Computed values

amorphous HfO2 surface bearing 6.7 OH groups per nm², reaction O-H* + Hf(NMe2)4 → O-Hf(NMe2)3* + HNMe2 (Hf(NMe2)4 = tetrakis(dimethylamido)hafnium) at a full inhibitor layer of phenylphosphonic acid (bound by PhPO3H2 + OH* → PC6H5O3* + H* + H2O; 3.3 per nm²), less one molecule per cell,, 10 Pa gas pressure, 1.19 nm² cell by transition-state theory on ωB97M-V//r2SCAN+rVV10 (remark: not checked against measurements; one patch of a glass that a learned potential made; with estimated vibrations) => log10 k_fwd (k_fwd in s⁻¹, adsorbed reactant) at 250 °C 6.8